DFT results

According to HSE06-D3(BJ)//r2SCAN+rVV10, the reaction In(CH3)2* → InCH3* + CH3* (decomposition of an adsorbed fragment; the group's CH3 moves to a surface Ga atom that is three or more bonds from its site, and its In atom bonds to a surface Ga atom that is bonded to its site) at two bonded surface atoms (Ga-CH3 and Sb-In(CH3)2) on otherwise adsorbate-free GaSb(110) surface (A = 1.58 nm² per surface cell) (remark: r2SCAN+rVV10 missed its lab check on barriers; its electronic state is in doubt; the surface rearranged as it relaxed) has an E_act of 1.66 eV and a ΔE‡_rev of 1.25 eV.
At the HSE06-D3(BJ)//r2SCAN+rVV10 level, the etch step (*NH)SiF2(CH3) + HCl(g) → *NH2 + SiClF2(CH3)(g) (HCl breaking the last Si-N back bond) on α-cristobalite SiO2(101) with 4.9 single silanols per nm² (1.63 nm² cell) (remark: r2SCAN+rVV10 missed its lab check on barriers; a higher saddle may lie on the way; the saddle covers only a later part of the step) shows an activation energy E_a with respect to the adsorbed reactant state of 0.45 eV, a transition-state energy relative to the separated reactants of 0.09 eV and a largest forward energy span between any two states of the reaction profile, including desorption of 0.52 eV.
According to r2SCAN+rVV10, the etch step F2(g) → F (on a further Ge) + F (on the site's own Ge), with none of the surface's bonds parted, though Ge-Ge is stretched to 3.0 Å (the first reaction of F2 near the Ge-Ge back bond of (*Ge)2(*GeH)GeH) on Ge(100)(2×1) with two H atoms per dimer (one on each Ge) (simulation cell of 1.28 nm²) (remark: this method missed its lab check on barriers; a spin crossing wasn't calculated; another bond may react more easily; no saddle was found) has an E_a from the start of the path of 0.00 eV.
At the HSE06-D3(BJ)//r2SCAN+rVV10 level, the etch step NF3(g) → 2 F (each on 1 Al) + NF (on 2 Al and 2 O), with the surface's Al-O formed, and Al-O parted (NF3 breaking its N-F bond) on bare amorphous Al2O3 (1.11 nm² cell) (remark: not checked against measurements; one patch of a glass that a learned potential made) shows an activation energy E_a with respect to the adsorbed reactant state of 0.35 eV, a transition-state energy relative to the separated reactants of -0.06 eV and a backward activation energy E_a,b of 3.97 eV.